r²SCAN+rVV10 predicts that orthorhombic KHF2 [Pnnm, #58] has an E_f of -2.44 eV atom⁻¹. Experiment gives KHF2 (I4/mcm) a formation enthalpy of -219.98 kcal/mol (298 K). r²SCAN+rVV10 predicts that cubic Pd6AuBi [Fm-3m, #225] has an E_f of -0.20 eV atom⁻¹. PBE gives orthorhombic ZrCu4Ga2Al6 [Immm, #71] an E_f of -0.22 eV atom⁻¹. r2SCAN predicts that cubic ScPd2Bi [Fm-3m, #225] has an E_f of -0.68 eV atom⁻¹. r2SCAN predicts that orthorhombic Ca2SiO4 [Pna2_1, #33] has an E_f of -3.31 eV atom⁻¹. In the lab, Ca2SiO4 (β-larnite, P21/c) shows a formation enthalpy of -2308 kJ/mol (298 K). r2SCAN predicts that YIr2B2 [Fddd] has an E_f of -0.84 eV atom⁻¹. r2SCAN gives tetragonal ordered IrGa0.25Al0.75 [I4/mmm, #139] an E_f of -0.88 eV atom⁻¹. r2SCAN gives cubic YMgCu4 [F-43m, #216] an E_f of -0.23 eV atom⁻¹. PBE predicts that orthorhombic Cs2Lu6In9 [Cmmm, #65] has an E_f of -0.24 eV atom⁻¹. PBE gives trigonal KTh2Si6 [P-3m1, #164] an E_f of -0.35 eV atom⁻¹. r2SCAN predicts that tetragonal Sc2CO [I4_1/amd, #141] has an E_f of -2.15 eV atom⁻¹. r2SCAN predicts that TbZrNi2Sb2 [R3m] has an E_f of -0.86 eV atom⁻¹. r²SCAN+rVV10 predicts that monoclinic InCrO4Cl [C2/m, #12] has an E_f of -1.74 eV atom⁻¹. r2SCAN gives monoclinic Rb4CdO3 [C2/m, #12] an E_f of -1.11 eV atom⁻¹. r2SCAN gives Sc3Ni5 [Cmmm] an E_f of -0.36 eV atom⁻¹. r²SCAN+rVV10 predicts that orthorhombic PbLu2Se4 [Pnma, #62] has an E_f of -1.68 eV atom⁻¹. r2SCAN predicts that Mg2P2O7 [P21/c] has an E_f of -2.77 eV atom⁻¹. r²SCAN+rVV10 predicts that tetragonal BiTh3O5 [P4/nmm, #129] has an E_f of -3.60 eV atom⁻¹. r2SCAN predicts that Mg2Sn [P-62m] has an E_f of -0.18 eV atom⁻¹. Experiment gives Mg2Sn (antifluorite, Fm-3m) a formation enthalpy of -76.57 kJ/mol, or -0.2645 eV/atom (300 K). r2SCAN predicts that orthorhombic Mo2ReSi6 [Immm, #71] has an E_f of -0.40 eV atom⁻¹. r2SCAN predicts that monoclinic NiRhSb3Te [P2_1, #4] has an E_f of -0.33 eV atom⁻¹. r²SCAN+rVV10 predicts that 2H-AgInO2 has an E_f of -1.27 eV atom⁻¹. r2SCAN predicts that LaPd5 [P6/mmm] has an E_f of -0.59 eV atom⁻¹. r2SCAN predicts that monoclinic AcRuSn2 [P2_1/m, #11] has an E_f of -0.52 eV atom⁻¹. r2SCAN predicts that monoclinic Ba2Zn2ClF7 [P2_1/m, #11] has an E_f of -3.27 eV atom⁻¹. r²SCAN+rVV10 predicts that trigonal TaIrTe2 [P3m1, #156] has an E_f of -0.41 eV atom⁻¹. r2SCAN gives orthorhombic BaRh2B2 [Fddd, #70] an E_f of -0.54 eV atom⁻¹. PBE predicts that hexagonal BaLa4Y5 [P6_3/mmc, #194] (ISPIN = 1) has an E_f of 0.04 eV atom⁻¹. PBE predicts that rock-salt SnAs [Fm-3m] has an E_f of -0.06 eV atom⁻¹. PBEsol predicts that Co4Zn5Ge3 [P4mm] has an E_f of -0.12 eV atom⁻¹. r2SCAN predicts that orthorhombic Rb2MoO4 [Pnma, #62] has an E_f of -2.27 eV atom⁻¹. In experiments on Rb2MoO4 (C2/m), the formation enthalpy is -1493.7 kJ/mol, or -2.2116 eV/atom. r2SCAN gives orthorhombic CeCoC2 [Amm2, #38] an E_f of -0.32 eV atom⁻¹.